r²SCAN gives the interface between crystalline Nb$_{3}$Al and amorphous Al$_{2}$O$_{3}$, with 7 interfacial O atoms per nm² (remark: a learned potential made the glass; this method failed its lab check) an effective metal work function of 4.168 eV. r²SCAN predicts that the interface between largely disordered Cd and amorphous ZrO$_{2}$, with 2 interfacial O atoms per nm² (remark: a learned potential made the glass; this method failed its lab check) has an effective metal work function of 4.428 eV.